Calculated properties

crystal & system & theory & saddle-point distance R(N···H) of the bond formed in the reaction [Å] & saddle-point distance R(Si···H) of the bond broken in the reaction [Å] & TS imaginary frequency (lower bound) [1/cm] \\
\hline
β-Si3N4(0001) with respective NH2 and NH surface densities of 6.0 and 6.0 nm⁻² & reaction N-SiHCl2* + NH2 → N-SiCl2* + NH3 (hydrogen abstraction by a radical; following N-H* + SiHCl3 → N-SiHCl2* + HCl; the grafted Si is bonded to one NH of the surface), 1.50 nm² cell & r2SCAN+rVV10 & 1.59 & 1.56 & 427 \\